First-principles data

1. the reaction Ti(N(CH3)2)2(C2H5)Cl* + H* → Ti(N(CH3)2)2Cl* + C2H6* on Al-terminated γ-TiAl(110): r²SCAN+rVV10//rev-vdW-DF2 (remark: the same calculation in rev-vdW-DF2 missed its lab check; the slab's lower magnetic state isn't used) activation energy Ea (reference: reactants adsorbed separately) 1.23 eV
2. H* + RuO(OH)* → H2O* + RuO* on Al-terminated RuAl(100): r²SCAN+rVV10//rev-vdW-DF2 (remark: the same calculation in rev-vdW-DF2 missed its lab check; a lower path, on which other bonds change too, may exist; only an estimate, as no saddle converged) activation energy Ea (reference: reactants adsorbed separately) 1.31 eV
3. reaction Nb(N(CH3)2)5* + H* → Nb(N(CH3)2)4* + HN(CH3)2* on Si-terminated NbSi2(10-12): rev-vdW-DF2 (remark: this method missed its lab check; the saddle is only one stage's, and another may be higher; DFT didn't follow the whole path) activation energy Ea (reference: reactants adsorbed separately) 0.50 eV
4. acac* + HCOOH* → Hacac* + HCOO* on Co(0001), Hacac: acetylacetone (enol), acac: acetylacetonate: RPBE//rev-vdW-DF2 activation energy Ea (reference: reactants adsorbed separately) 0.93 eV